Computed values

formula	symmetry	system	theory	remark	CBM effective mass [mₑ]	measured
C2H6Zn	P21/c, monoclinic	at a pressure of 1 GPa	rVV10	-	1.25	-
PbCdTe2	P3m1, trigonal	-	DFT-r2SCAN	-	0.33	-
CaAgTeF	P4/nmm, tetragonal	-	AM05	-	0.21	-
ScInAlN3	P3m1	+1.2% uniaxial strain along [0001]	LAK	-	0.34	-
LaYAl2O6	P4/mmm, tetragonal	-	DFT-r2SCAN	-	0.51	-
CI3F3Si	C2/m, monoclinic	at a pressure of 4.5 GPa	rVV10	-	0.91	-
4H-SiC	-	[1-100], [11-20] shear strain component = +4.5%	MS2	-	0.35	unstrained SiC (4H, P63mc): electron mass = 0.36 m_e (300 K)
C6H2B2Br2Se4	P-1	on the lattice of C6H2B2Cl2Se4	rVV10	-	1.33	-
BiAs3Se6	P21/m	-1.5% biaxial strain in the (001) plane	DFT-r2SCAN	-	0.27	-
Kr	Fm-3m, cubic	-	HSE06+D3	-	0.53	Kr (solid, Fm-3m): electron mass = 0.5 m_e (from Wannier series of methyl iodide impurity, impurity absorption spectra)
GaVO4	Pnc2, orthorhombic	same cell size and shape as GaNbO4	DFT-r2SCAN	doubtful	1.92	-
ZnO	P3m1, trigonal	uniaxial [11-20] strain of -2.4%	DFT-r2SCAN	-	0.18	unstrained ZnO (P63mc): electron mass = 0.24 m_e (298 K)
Ga2CS	I-42d	-	DFT (LDA)	-	0.34	-
Mg3Zn3S4Te2	P3m1	-	DFT-r2SCAN	-	0.21	-
orthorhombic AgCNS	Pnnm	-	DFT (LDA)	-	0.83	-
TiSiO4	Cmmm, orthorhombic	-	DFT (LDA)	-	0.82	-
LiCoC4O4	I-4m2, tetragonal	-	BEEF-vdW	-	1.71	-
C3H3IO2	Cmce, orthorhombic	at a pressure of 0.5 GPa	HSE06+D3(BJ)	-	1.73	-
ordered In0.75Ga0.25Te	-	2D slab, uniaxially strained by +0.75% along a shortest lattice vector	DFT-PBEsol	-	0.18	-
Zn2ScPN4	I-4, tetragonal	-	DFT-PBEsol	-	0.45	-
C4H10NO5Re	Pca21, orthorhombic	at a pressure of 1.5 GPa	r2SCAN+D3(BJ)	doubtful	7.39	-
Rb2TlLuCl6	P4/mmm, tetragonal	-	rev-vdW-DF2	doubtful: the gap is so narrow that the bands may be inverted	0.89	-
C7H7ClO4	P-1	at 1 GPa	r2SCAN+D3(BJ)	doubtful	6.12	-
SrHOF	P63mc	+1.5% shear strain between [1-100] and [11-20]	DFT-r2SCAN	-	0.50	-
TlGaF6	R-3, rhombohedral	biaxially strained by +3% in the (0001) plane	TASK	-	0.65	-
KIF6	R-3m, rhombohedral	-	DFT-HSE06	doubtful	2.56	-
Mg6TiO8	Fm-3m, cubic	uniaxial [001] strain of -1%	DFT-PBEsol	doubtful	2.78	-
monoclinic ScOF	P21/c, monoclinic	+2% (001) biaxial strain, out-of-plane dimension fixed	DFT-r2SCAN	-	2.77	-
SiBr3	R-3	-	mTASK	-	2.48	-
GaAl2P3	Cc, monoclinic	uniaxial [100] strain of +2%	DFT-HSE06	-	0.33	-
PbHg2S2Se	C2	-	rev-vdW-DF2	-	0.48	-
HgCdZnSe3	Imm2, orthorhombic	-	HLE17	-	0.10	-